Calculations on a neutral vacancy on the In sublattice (VIn) (site 5 of 6) in monoclinic In2NP (space group Cm, #8) (36-site supercell, all Δμ = 0 relative to the elemental phases) with DFT-PBEsol (remark: doubtful) yield an E_form of 4.79 eV.
Calculations on a neutral As-on-Sb antisite (next to 5 In and 1 Sb) in In3AsSb2 (space group Cm) (24-atom cell, from the pure elements) with DFT (r2SCAN) (remark: doubtful: it includes the strain energy of another functional's geometry) yield an E_form of -0.17 eV.